Electrons in γ-palladium(II) chloride was studied in HSE06 + spin-orbit coupling, where its S at carrier concentration 1e+18 cm⁻³ and T = 900 K equals -684 uV/K, its S at carrier concentration 1e+19 cm⁻³ and T = 900 K equals -486 uV/K, its S at carrier concentration 1e+20 cm⁻³ and T = 900 K equals -292 uV/K and its S at carrier concentration 1e+21 cm⁻³ and T = 900 K equals -127 uV/K.
Within HSE06 + spin-orbit coupling, electrons in InS3Si in #12 is found to have a S at carrier concentration 1e+18 cm⁻³ and T = 900 K of -704 uV/K, a S at carrier concentration 1e+19 cm⁻³ and T = 900 K of -506 uV/K, a S at carrier concentration 1e+20 cm⁻³ and T = 900 K of -314 uV/K and a S at carrier concentration 1e+21 cm⁻³ and T = 900 K of -154 uV/K.
Electrons in O4PtSn in #109 was studied in HSE06 + spin-orbit coupling, where its S at carrier concentration 1e+18 cm⁻³ and T = 900 K equals -691 uV/K, its S at carrier concentration 1e+19 cm⁻³ and T = 900 K equals -494 uV/K, its S at carrier concentration 1e+20 cm⁻³ and T = 900 K equals -303 uV/K and its S at carrier concentration 1e+21 cm⁻³ and T = 900 K equals -151 uV/K.
Within r²SCAN + spin-orbit coupling, electrons in GaPSZn in #160 is found to have a S at carrier concentration 1e+18 cm⁻³ and T = 900 K of -642 uV/K, a S at carrier concentration 1e+19 cm⁻³ and T = 900 K of -444 uV/K, a S at carrier concentration 1e+20 cm⁻³ and T = 900 K of -257 uV/K and a S at carrier concentration 1e+21 cm⁻³ and T = 900 K of -123 uV/K.
Within HSE06 + spin-orbit coupling, holes in Br7STa3 in #8 (remark: The holes are so heavy that they may hop rather than move in bands, which the calculation assumes) is found to have a S at carrier concentration 1e+18 cm⁻³ and T = 900 K of 756 uV/K, a S at carrier concentration 1e+19 cm⁻³ and T = 900 K of 598 uV/K, a S at carrier concentration 1e+20 cm⁻³ and T = 900 K of 399 uV/K and a S at carrier concentration 1e+21 cm⁻³ and T = 900 K of 196 uV/K.
Electrons in Sr3Ga3TaSi2O14 (STGS) in #150 was studied in r²SCAN + spin-orbit coupling, where its S at carrier concentration 1e+18 cm⁻³ and T = 900 K equals -641 uV/K, its S at carrier concentration 1e+19 cm⁻³ and T = 900 K equals -444 uV/K, its S at carrier concentration 1e+20 cm⁻³ and T = 900 K equals -254 uV/K and its S at carrier concentration 1e+21 cm⁻³ and T = 900 K equals -97 uV/K.
Within r²SCAN + spin-orbit coupling, electrons in Y2SiO5 in P21/c is found to have a S at carrier concentration 1e+18 cm⁻³ and T = 900 K of -742 uV/K, a S at carrier concentration 1e+19 cm⁻³ and T = 900 K of -544 uV/K, a S at carrier concentration 1e+20 cm⁻³ and T = 900 K of -348 uV/K and a S at carrier concentration 1e+21 cm⁻³ and T = 900 K of -169 uV/K.
Within r²SCAN + spin-orbit coupling, electrons in CaGa2P2 in P63/mmc (remark: The undoped crystal's own electrons and holes change the coefficient by 10 μV/K or more up to 10¹⁸ per cm³ at 600 K and up to 10¹⁹ at 900 K, and the second set's often at heavier doping and lower temperature too. Those values hang on the gap, and on giving electrons and holes the same relaxation time. r2SCAN usually makes a gap too narrow. HSE06 gives these bands a gap of 0.76 eV) is found to have a S at carrier concentration 1e+18 cm⁻³ and T = 900 K of -55 uV/K, a S at carrier concentration 1e+19 cm⁻³ and T = 900 K of -345 uV/K, a S at carrier concentration 1e+20 cm⁻³ and T = 900 K of -299 uV/K and a S at carrier concentration 1e+21 cm⁻³ and T = 900 K of -127 uV/K.